Crystal	Symmetry	Theory	Energy of formation [eV per atom]	experiment
VFeSn	F-43m	r²SCAN	0.07	-
tetragonal Tl2SrTe2	P4/nmm	optB86b-vdW	-0.83	-
orthorhombic Li2NiO3	Fddd	r²SCAN+U	-1.60	-
montroydite (HgO)	Pnma	r²SCAN+rVV10	-0.45	formation enthalpy -0.468 eV/atom (red, 298 K)